{"formula": "YInN2", "sg": "Cm, monoclinic", "xc": "PET-OMat-S (machine-learned potential)", "energy of formation [eV/atom]": -0.77}